Simulation summary

Compound & Space group & Functional & Maximum on-site magnetic moment [μ_B] & Magnetic polarization J [T] & abs((N_↑ − N_↓)/(N_↑ + N_↓)) at E$_F$ [%] & Energy of the lowest non-ferromagnetic order relative to the ferromagnetic state [meV per magnetic atom] \\
\hline
CaYCoRuSi$_2$ & P$\bar{4}$m2 & r²SCAN & 0.11 & 0.04 & 17 & 5 \\